First-principles data

Task: estimate the r2SCAN on r2SCAN+rVV10 geometries result for a Ge atom (in GeH3; bonded to 3 H, and to 3 Mo of the surface) of reacted GeH4 (split into GeH3 (on Mo) and H (on Mo)) on Mo(110)-(2×1) with 0.5 ML of O in threefold hollow sites (coverage 0.89 per nm²) (remark: other products may be lower).
Answer: net Bader charge of the germanium atom in the ground state 0.71 e, atoms-in-molecules (AIM) charge on Ge with the core vacancy present and its charge counted 0.56 e and increase in the adsorbate's Bader electron population with the core hole (an overestimate of the charge transfer) 0.85